DFT results

beta-silicon carbide, Si-site Be (Be$_{Si}$), 3C polytype, charge -1, spin 1/2, about C3v symmetry, nucleus: C with 1 Be at 1.82 Å and 3 Si at 1.85 to 1.86 Å, 3.22 Å from the atom with the most spin, mean of 3 alike by HSE => carbon-13 contact hyperfine coupling 9.58 MHz, anisotropic ¹³C HFC A$_{aniso}$ (A∥ = A$_{iso}$ + 2A_aniso) 4.04 MHz, spin density integrated over the atom's Voronoi cell 0.036 electrons, site-projected net spin of s character (PAW sphere) 0.002 electrons, p-orbital spin population in the atom's PAW sphere 0.021 electrons